Computed values

At the PBE level, Y$_{3}$In$_{2}$AlGa$_{2}$N$_{8}$ (space group No. 8) (remark: doubtful: it includes the strain energy of another functional's geometry) shows a ΔE$_{mix}$ vs. Cm Y$_{3}$In$_{2}$Al$_{3}$N$_{8}$ and Cm Y$_{3}$In$_{2}$Ga$_{3}$N$_{8}$ of -1.899 meV atom⁻¹.